DFT results

* Sc4NbV3Si4 (space group No. 121): PBEsol (remark: doubtful: the cell and its end members may not have kept one structure) formation energy referenced to the P4/nmm phases of ScNbSi and ScVSi 7.483 meV atom⁻¹